{"formula": "amorphous InGaZnO_x (In/Ga/Zn molar ratio 3/1/2)", "case": "O atom (bonded to 3 In at 2.03 to 2.10 Å), quenched, defect-free, sample ID 5", "xc": "HSE06 on r2SCAN geometries", "remark": "such values missed their lab check; a learned potential made the glass", "quadrupole coupling C_Q of ¹⁷O [MHz]": 5.80}
{"formula": "gas-phase reaction AlMe2(NEt2) → AlMe2 + NEt2", "xc": "PBE0-D3(BJ)", "Al-N distance to the leaving ligand in the reactant [Å]": 1.782, "total Wiberg-Mayer bond order to the leaving ligand": 0.93, "relaxed force constant of the bond that breaks [N/m]": 368, "Bader charge on the leaving ligand in the reactant [e]": -0.80, "electronic dissociation energy to unrelaxed fragments [kJ/mol]": 402}
{"formula": "substitutional P on the Ti site 4.5 Å below the Si-terminated C49-TiSi2(021) surface", "case": "axes a < c < b, P relaxes off the site", "xc": "rev-vdW-DF2", "remark": "the real surface would probably be partly covered by its own adatoms; metastable, as a structure with a displaced host atom lies over 1 eV lower", "height of P above the clean surface's top atoms [Å]": -4.77, "displacement of P from the lattice site [Å]": 0.85, "distance from P to the nearest Si [Å]": 2.36, "distance from P to the nearest Ti [Å]": 2.60, "Bader charge of P [e]": -1.05, "largest displacement of a host atom [Å]": 0.23}
{"formula": "amorphous InGaZnO4 of low density (5.53 g/cm³)", "case": "In atom (bonded to 5 O; 3.88 Å from the defect) at an O vacancy holding one H (charge +1; as H on metal; the missing O was bonded to 1 In, 1 Ga and 1 Zn; nearest metals Ga at 1.7 Å, Zn at 2.0 Å, In at 2.3 Å, Ga at 2.8 Å and Ga at 3.3 Å)", "xc": "HSE06 on r2SCAN geometries", "remark": "such values missed their lab check, which had only other elements; a learned potential made the glass; includes a lasting rearrangement of the glass", "quadrupole coupling C_Q of ¹¹⁵In [MHz]": 226}
{"formula": "an adlayer of CH3C on Si-terminated Mo5Si3(110)", "case": "1.01 nm² cell", "xc": "rev-vdW-DF2", "remark": "not checked against measurements; at best metastable in rev-vdW-DF2; a forced packing, past saturation", "mean formation energy per adsorbate (10.9 per nm², against CH4(g) and H2(g)) [eV]": 2.46, "mean formation energy per adsorbate (11.9 per nm², against CH4(g) and H2(g)) [eV]": 2.79}
{"formula": "β-Si3N4(0001) with a mixed termination of 6.0 NH2 nm⁻² and 6.0 NH nm⁻²", "case": "etch step (*N)2(*NH)Zr(NH2) + HCl(g) → (*N)2(*NH)ZrCl + NH3(g) (HCl replacing NH2; Zr in place of the reacting Si atom; the site also has a dative bond to *NH), simulation cell of 1.50 nm²", "xc": "r2SCAN+rVV10", "highest occupied level of the slab (before the step, relative to vacuum) [eV]": -4.28, "lowest unoccupied level of the slab (before the step, relative to vacuum) [eV]": -0.63, "highest occupied level of the slab (after the step, with any gaseous product gone, relative to vacuum) [eV]": -4.78, "lowest unoccupied level of the slab (after the step, with any gaseous product gone, relative to vacuum) [eV]": -1.05}
{"formula": "amorphous InGaZnO_x (In/Ga/Zn molar ratio 4/2/3)", "case": "O atom (bonded to 3 In and 1 Zn; 3.33 Å from the defect) at interstitial H (charge -1; as a hydroxyl; nearest metals Ga at 2.4 Å, Zn at 2.6 Å, Zn at 2.8 Å, In at 2.9 Å and Ga at 3.0 Å)", "xc": "r2SCAN", "remark": "such values missed their lab check; a learned potential made the glass; metals trap two of the electrons, and in HSE06 such forms are almost never as stable as charge +1", "quadrupole coupling C_Q of ¹⁷O [MHz]": -1.94, "field-gradient asymmetry η": 0.29}
{"formula": "w-AlN:B with B at 8.33% of cation sites", "case": "(0001) film, ε_xx = ε_yy = -3%, single SQS cell (Al44B4N48), single ferroelectric domain", "xc": "LDA", "remark": "not checked against measurements", "elastic constant C11 [GPa]": 476, "elastic constant C12 [GPa]": 197, "elastic constant C13 [GPa]": 123, "elastic constant C33 [GPa]": 471, "elastic constant C44 [GPa]": 108}